DFT results

* 2H-CuFeO2 in P63/mmc, start: r²SCAN: spin-polarised G0W0 from r2SCAN lowest empty d level relative to the conduction band minimum (G0W0 on top of r²SCAN) 0.00 eV
* As₅Mo₃ in C2/m: r2SCAN+rVV10 enthalpy of formation -0.3 eV/atom
* B₁₂BeN₂ in R-3m: HSE06 calculated direct band gap 3.82 eV
* BiO₅Ru₂ in P-1: r2SCAN+rVV10 calculated band gap 0.0 eV
* Al₂AsAu₅Sr in Pmma: PBEsol enthalpy of formation -0.5 eV/atom
* SiTe₃ in P2₁/c: r2SCAN+rVV10 enthalpy of formation 0.0 eV/atom
* Te₃YZr₂ in Pmmn: r2SCAN+rVV10 density ρ 6.99 g cm⁻³, E_compound − E_competing phases 186 meV atom⁻¹, cohesive energy per atom 5.05 eV/atom, total DOS at the Fermi energy 0.15 per eV per atom
* Ba₂Ni₂O₅ in Aea2: r2SCAN+U volume per atom 19 Å³ per atom
* sinhalite (AlBMgO₄): G0W0 with the Bethe-Salpeter equation (from r2SCAN) calculated G0W0+BSE optical gap 9.33 eV, lowest G₀W₀-BSE excitation energy at Q = 0 9.41 eV, calculated exciton binding energy included in the optical gap 0.70 eV
* AlCu₅FeO₁₃Rh₅ in P3m1: r2SCAN+U volume per atom 11 Å³ per atom
* ErMo3 in Fm-3m: r²SCAN (remark: 4f moments left out) net spin moment 0.0 μB per atom
* Mg₃NTe₂ in Pmm2: r2SCAN+rVV10 density ρ 3.89 g cm⁻³, E_compound − E_competing phases 75 meV atom⁻¹, cohesive energy per atom 3.42 eV/atom